We ran RPBE on rescaled rev-vdW-DF2 geometries on Mg in place of one Rh atom 0.7 Å below the stepped Rh(211) surface (remark: the same calculation in rev-vdW-DF2 missed its lab check on pure metals) and found that its E_sub (Mg replacing Rh, solid Mg and Rh as references) is -1.40 eV and its segregation energy ΔE_seg referenced to a like site 4.5 Å beneath the surface (negative values favour this site) is -0.78 eV.

We ran optB88-vdW//rev-vdW-DF2 on H transfer to the surface (Si3H8* → SiH3SiH2SiH2* + H*) on the Si-terminated TaSi2(10-12) slab with a preadsorbed I layer of 6.5 atoms nm⁻² (surface cell area 1.53 nm²) (remark: not checked against measurements; the surface itself rearranges; an adsorbed state may be short-lived; it may split as it lands; the search may have missed a lower arrangement of the layer) and found that its energy change of the surface reaction, each species adsorbed on its own is 1.05 eV.

When the reaction O-H* + SnCl4 → O-SnCl3* + HCl (first ligand exchange) on amorphous InGaZnO4 with a surface OH density of 6.9 nm⁻² (1.16 nm² supercell) is calculated with HSE06-D3(BJ)//r²SCAN+rVV10 (remark: r2SCAN+rVV10 missed its lab check on barriers; a higher saddle may lie on the way; no saddle was found; one patch of a glass that a learned potential made; other bonds change too), the ΔE‡ relative to the adsorbed reactants is 1.33 eV.

We ran rev-vdW-DF2 on an ordered monolayer of the thiol C2H6S (R-SH → RS* + ½ H2, R = ethyl) on clean iridium (111) surface (surface density 3.93 molecules per nm², 1 in each cell) (remark: this kind of calculation missed its lab check; such changes were mostly too negative) and found that its work function shift ΔΦ on coating is -1.99 eV.

We ran CCSD(T)//ωB97X-D3(BJ) on the gas-phase dissociative electron attachment e⁻ + YCl2(OtBu) → YCl(OtBu)⁻ + Cl (remark: not checked against measurements) and found that its thermodynamic energy threshold E_thr at 0 K is 4.01 eV.

When Hf-doped ZnO (P63mc, 6.25% of Zn sites substituted, 2.6×10²¹ cm⁻³) (ordered neutral dopants, r2SCAN lattice parameters of the pristine host, site symmetry 3m, spin-orbit coupling neglected) is calculated with LAK on r²SCAN geometries (remark: the same calculation in HSE06 missed its lab check; another form is close in energy, and other methods may prefer it), the optical band gap widening of the undoped host with the same number of electrons in the rigid-band model is 2.721 eV, the optical effective mass for the same electron doping modeled by a rigid Fermi-level shift in the undoped host is 0.697 m₀ and the unscreened plasmon energy of the undoped host at matched electron density in the rigid-band approximation (RBA) is 3.24 eV.

When the band of the symmetric C-H stretch of CH2 bonded to C and Si (mixed with the symmetric C-H stretch of CH3 bonded to O; one mode per cell) at the reacting site after the step N-H* + Si(nPr)(OMe)3 → N-Si(nPr)(OMe)2* + MeOH on β-Si3N4(0001) with 6.0 NH2/nm² and 6.0 NH/nm² (cell area 1.5 nm²) is calculated with r²SCAN+rVV10 (remark: the product may have lower forms), the d_avg of the bonds involved in the stretching mode is 1.100 Å, the axial component of the bond's Cartesian interatomic force constant is 28.4 eV/Å² and the share of the assigned vibration in the band is 73 %.

When an H atom (of a hydroxyl; nearest O at 1.002 and 1.60 Å; its O has Ga at 1.85 Å (which has 4 O), Zn at 2.00 Å (4 O), Zn at 2.32 Å (5 O)) at interstitial H (charge +1; as a hydroxyl; nearest metals Zn at 2.2 Å, Ga at 2.5 Å, Zn at 2.5 Å, Zn at 2.9 Å and Ga at 3.0 Å) in amorphous ternary oxide containing gallium and zinc in a mole ratio of 1 to 2 is calculated with DFT-r2SCAN (remark: such values missed their lab check, which had only other elements; a learned potential made the glass), the ²H NMR quadrupolar coupling parameter C_Q is 0.187 MHz and the asymmetry parameter η of the electric field gradient tensor is 0.08.

When the reaction GaCl(g) + NH2* → NH(GaHCl)* (insertion in a surface bond) at a surface In atom on InN(0001) with H background coverage around the reaction site (θ(H) = 3/4, H adsorbed on a neighbouring In atom, in-plane cell area 1.30 nm²) is calculated with r²SCAN+rVV10 (remark: not checked against measurements; other bonds change too; the surface rearranged as it relaxed), the activation energy from the start of the reaction path is 2.75 eV, the TS energy vs. separated reactants is 0.90 eV and the reverse reaction barrier is 2.15 eV.

When the Ga knock-on in GaSb (gallium antimonide) in F-43m (PKA coordinated by 4 Sb, 144-atom supercell, 0 K, recoil direction [-1 -0.72 0.65], 11° from the direction to a bonded neighbor, impact parameter 0.5 Å with the Sb atom 2.6 Å ahead) is calculated with r²SCAN molecular dynamics (remark: the pseudopotentials are a few % off in the closest collision), the maximum excursion d_max of the primary knock-on atom (PKA) following a recoil of 14.3 eV is 3.37 Å and the maximum excursion d_max of the primary knock-on atom (PKA) following a recoil of 15.7 eV is 4.30 Å.

We ran PBEsol on HSE06 geometries on C on O's site next to Ca on Al's site in alpha-Al2O3 in R-3c (charge -1, spin 1, about C1 symmetry, nucleus: O with 3 Al at 1.81 to 1.98 Å and 1 Ca at 2.27 Å, 2.71 Å from the atom with the most spin) and found that its isotropic ¹⁷O HFCC is -11.0 MHz, its anisotropic ¹⁷O hyperfine coupling constant b (A∥ = a + 2b) is -4.79 MHz, its oxygen-17 quadrupole coupling constant (QCC) is 2.89 MHz and its local spin population from Voronoi analysis is 0.058 electrons.

We ran DFT-HSE06 on a Ga vacancy near the interface of Al2O3 on As-terminated In0.5Ga0.5As(001) (8.3 Å into the In0.5Ga0.5As from interface 1, the upper As-terminated (001) face of In0.5Ga0.5As against Al2O3, at a site bonded to 4 As) (remark: one site in one model; the defect moves or rebonds away from this site; this method missed its lab check) and found that its one third of the trace of the 69Ga hyperfine tensor A, atom with the most spin, charge state 0 is 1927.4 MHz.

We ran HSE06 on r²SCAN geometries on an O atom (bonded to 1 In and 3 Zn; 3.81 Å from the defect) at interstitial H (charge +1; as a hydroxyl; nearest metals In at 2.6 Å, Zn at 2.7 Å, In at 2.7 Å, Ga at 2.7 Å and In at 3.0 Å) in In-Ga-Zn oxide (amorphous, 2:1:2 metal atomic ratio) (remark: such values missed their lab check; a learned potential made the glass) and found that its oxygen-17 quadrupolar coupling C_Q is -1.87 MHz.

When the recoil ejection of HfCl3 from the surface of initially bare amorphous HfO2, then with 5.0 HCl per nm² added (collective outward surface-normal recoil of 11.77 eV on HfCl3 with its co-shared ligands, 3 Hf-O and 2 Cl-Hf substrate bonds, Hf 2.27 Å below the highest atom, 1.19 nm² cell, 0 K, one trajectory) is calculated with r²SCAN molecular dynamics (remark: may be off, as the trajectory didn't conserve energy well; a learned potential made the glass), the net potential-energy increase ΔE_p after 19.3 fs is 1.66 eV, the net potential-energy increase ΔE_p after 40.3 fs is 3.74 eV, the net potential-energy increase ΔE_p after 66.97 fs is 5.39 eV, the net potential-energy increase ΔE_p after 98.47 fs is 6.34 eV, the net potential-energy increase ΔE_p after 137.47 fs is 7.33 eV and the net potential-energy increase ΔE_p after 183.97 fs is 6.79 eV.

When the recoil ejection of Mo from the surface of initially bare Mo(100), then modified (added N: 10.1 per nm²) (kick along the outward normal to the Mo atom, which has 9 Mo-Mo and 4 Mo-N bonds to the surface and lies 0.25 Å below the highest atom, 0.79 nm² cell at 0 K, one trajectory after a recoil of 7.634 eV) is calculated with r²SCAN molecular dynamics, the net potential-energy increase ΔE_p after 176.58 fs is 6.66 eV and the net potential-energy increase ΔE_p after 227.11 fs is 6.90 eV.

We ran rev-vdW-DF2 on Si2Cl6 adsorbed on Si-terminated Mo3Si(110) precovered with 14.8 O per nm² (1.35 nm² cell) (remark: this method missed its lab check on clean surfaces; the surface itself rearranges; the layer rearranges into a lower form than its reference; the layer has a lower arrangement that the search missed) and found that its adsorption energy (negative values indicate binding) is -0.38 eV.

We ran r²SCAN+rVV10 on the reaction Y-O-H* + GaMe3 → Y-O-GaMe2* + CH4 (next cycle's ligand exchange; following O-H* + YCp3 → O-Y(C5H5)2* + CpH and then O-Y(C5H5)2* + H2O → O-Y(C5H5)(OH)* + CpH and then O-Y(C5H5)(OH)* + H2O → O-Y(OH)2* + CpH; the grafted Y is bonded to three O and one OH of the surface) on α-cristobalite SiO2(101) slab with 4.9 single Si–OH groups per square nanometer of surface (1.63 nm² supercell) (remark: a surface group had already gained or lost an atom, unlike in the equation; the starting fragment isn't quite the equation's) and found that its TS bond length of the new H-C bond is 1.40 Å, its TS bond length of the new Ga-O bond is 1.93 Å, its TS bond length of the scissile O-H bond is 1.27 Å, its TS bond length of the scissile Ga-C bond is 2.23 Å and its lower limit of the transition-state imaginary vibrational frequency is 1379 cm^-1.

When an In atom (bonded to 5 O; 3.22 Å from the defect) at interstitial H (charge +1; as a hydroxyl; nearest metals Ga at 2.3 Å, Zn at 2.5 Å, Ga at 2.7 Å, In at 2.7 Å and Ga at 3.0 Å) in In-Ga-Zn oxide (amorphous, 3:2:1 metal atomic ratio) is calculated with HSE06 on r²SCAN geometries (remark: such values missed their lab check, which had only other elements; a learned potential made the glass), the ¹¹⁵In NQCC (C_Q) is -165 MHz.

When the reaction Si3H8* → SiH3SiHSiH3* + H* on Si-terminated IrSi(011) (axes b < a < c) precovered with 4.4 PF3 per nm² (surface cell area 1.57 nm²) is calculated with harmonic transition-state theory on RPBE//rev-vdW-DF2, the base-10 logarithm of the reaction probability per incident gas molecule at 300 °C, if not blocked by the layer is -30.1.

We ran DFT-HSE06 on Si on La's site next to interstitial O in hexagonal La2O3 in P-3m1 (charge +2, spin 1/2, about Cs symmetry, nucleus: Si with 4 O at 1.65 to 1.68 Å, part of the defect, 2.96 Å from the atom with the most spin) (remark: the isotropic part lacks core polarization) and found that its Fermi-contact hyperfine coupling a for silicon-29 is 1.33 MHz and its anisotropic part b of the silicon-29 hyperfine interaction (where A∥ = a + 2b) is -0.42 MHz.

We ran DFT-r2SCAN on v_Si–Sb_Si in zinc-blende GeSi (chemically ordered alloy, total spin moment of 1 μ_B in the 0 charge state and 2 μ_B in the -1 charge state) (remark: the same atoms are lower as another defect; the spin is unsure; from an extrapolated curve; such barriers missed their lab check, and real ones can be far lower) and found that its classical barrier for electron capture at charge state 0 (configuration-coordinate diagram) is 0.43 eV and its classical hole-capture energy barrier from the crossing of the configuration-coordinate curves, initial charge -1 is 1.25 eV.

When N2 on Al-terminated D0₂₃-ZrAl3(110) is calculated with optB88-vdW//rev-vdW-DF2 (remark: the same calculation in rev-vdW-DF2 missed its lab check on binding energies), the Gibbs adsorption energy within the harmonic approximation at 200 °C and 10 Pa is 0.41 eV, the Gibbs adsorption energy within the harmonic approximation at 300 °C and 10 Pa is 0.66 eV and the Gibbs adsorption energy within the harmonic approximation at 400 °C and 10 Pa is 0.91 eV.

When Ga-on-As substitution close to the interface of a pseudomorphic Al0.25Ga0.75As layer on GaAs(001) (interface 1, 0.9 Å into GaAs, 4×Ga coordination) is calculated with DFT-HSE06 (remark: one site in one model), the total spin magnetization in charge state -2 is 0.00 μB, the shortest interatomic distance from the Ga atom to a bonded neighbor, Ga, charge state -2 is 2.370 Å and the q_IAO(Ga), charge state -2 is -0.39 e.

When an In atom (bonded to 5 O and 1 H; to 5 O without the defect; 2.26 Å from the defect) at an O vacancy holding one H (charge +1; as H on metal; the missing O was bonded to 1 In and 2 Ga; nearest metals Ga at 1.8 Å, In at 2.3 Å, Ga at 3.0 Å, Ga at 3.6 Å and Ga at 3.7 Å) in amorphous ternary oxide containing indium and gallium in a mole ratio of 1 to 5 is calculated with DFT-r2SCAN (remark: such values missed their lab check, which had only other elements; a learned potential made the glass; includes a lasting rearrangement of the glass), the ¹¹⁵In NQCC (C_Q) is -299 MHz and the asymmetry parameter η of the electric field gradient tensor is 0.72.